Compound, Space group, Case, Method, Remark, Result
NiO, -, "sheet, on the lattice of SnO", PBEsol, -, spin polarisation near the Fermi level -28.67 %
Nb2SrO6, #60, -, PBEsol, doubtful, electron effective mass 4.19 electron masses
NiPt2Fe3, #156, -, SevenNet-l3i5 (machine-learned potential), without LO-TO splitting, highest zone-center phonon 400 cm⁻¹
C3H20N4Se10, Fmm2, -, r²SCAN+rVV10, -, volume 15.3 Å³ per atom
CsKHgPb, Ama2, -, B1WC, -, theoretical band gap 0.95 eV
ZnSeO4, I41/a, +0.75% uniaxial strain along [100], rev-vdW-DF2, -, onset of strong absorption (10 per μm) 3.492 eV; reflectance at 589 nm 14.00 %; refractive index at 589 nm 2.196; extinction coefficient at 589 nm 0.000; refractive index at 193 nm 2.122; extinction coefficient at 193 nm 0.530
GaAg5As, #123, -, OFR2, -, formation energy 0.08 eV per atom
HgLi2SiS2Se2, #42, -, GW (G0W0@r²SCAN), -, theoretical band gap 2.66 eV
AlCoNO, #26, -, LAK, not the ground state; doubtful: it includes the strain energy of another functional's geometry, formation energy -1.53 eV per atom
Al4Ni2CoRh, #38, -, PET-OMat-S (machine-learned potential), -, shear modulus (Hill average) 71.36 GPa; Young's modulus (Hill average) 187.3 GPa; Poisson's ratio (Hill average) 0.312; longitudinal speed of sound in a polycrystal 6.341 km/s; transverse speed of sound in a polycrystal 3.313 km/s; elastic Debye temperature 477.2 K
Mg4S2SeTe, P3m1, +1% biaxial strain in the (0001) plane, PBEsol, -, static dielectric constant 7.8
SrBaSTe, #160, -, WC, -, theoretical band gap 1.41 eV
SnTa4C2S, #187, -, mBEEF, -, formation energy -0.52 eV per atom
LaKO2, #194, -, SevenNet-l3i5 (machine-learned potential), -, formation energy -2.67 eV per atom
MoNbSe4, #164, uniaxially strained by -2% along [11-20], r²SCAN+D3(BJ), -, lattice constant a 3.377 Å; lattice constant c 25.87 Å; density 6.648 g/cm³; mean distance to the nearest neighbour 2.551 Å; shortest distance from Mo to its first shell of neighbours 2.531 Å; longest distance from Mo to its first shell of neighbours 2.550 Å
Lu2YLa3O9, #156, -, PBEsol, -, electron effective mass 1.95 electron masses
Zn4PbSe5, #119, -, HSE06, -, formation energy -0.73 eV per atom
NaAgZnSnS4, I-4, -, PBEsol+U, -, theoretical smallest direct gap 0.965 eV
ZrPt2Se6, C2/m, -1.2% biaxial strain in the (001) plane, vdW-DF-C09, -, theoretical smallest direct gap 0.663 eV
Ni2Co, #12, -, PBEsol, -, magnetic moment 0.96 μB per atom
Al8Fe4La, #139, under biaxial strain of -1.5% in the (001) plane, SevenNet-l3i5 (machine-learned potential), -, "energy relative to the unstrained cell 4.835 meV/atom; mean in-plane stress, positive in tension -3.374 GPa"
Ag3Cu, Pmmn, -, EAM (force field), without LO-TO splitting, highest zone-center phonon 181 cm⁻¹
Tb3TlRb2S6, #12, -, HISS, -, magnetic moment 1.50 μB per atom
Co4Y2Si3P, #99, uniaxially strained by +2% along [110], PBEsol, -, "density of states within about 0.2 eV of the Fermi level 0.636 states/eV per atom; spin polarisation near the Fermi level 14.54 %; largest spin moment on one atom 0.393 μB; energy relative to the unstrained cell 3.544 meV/atom; uniaxial stress, positive in tension 4.143 GPa"